| Compound | Space group | Method | net spin moment [μ_B/atom] |
|---|---|---|---|
| Au2ISb | Pmmn | r²SCAN+rVV10 | 0.00 |
| Fe3Pd2Sb10 | P21212 | r²SCAN+rVV10 | 0.00 |